Calculated properties

formula  system  functional  remark  ICOHP_avg(F–La) for introduced F bound to 4 La (the highest of them more than 0.6 Å above that F) [eV]  avg. F-La ICOBI bond order (added F bonded to 4 La, ≥1 of them over 0.6 Å above it)
reconstructed fluorinated h-La2O3(0001) with F, after substitution of 0.8 O nm⁻² by 2 F apiece  1.20 nm² supercell  r2SCAN+rVV10  from a provisional projection  -2.21  0.24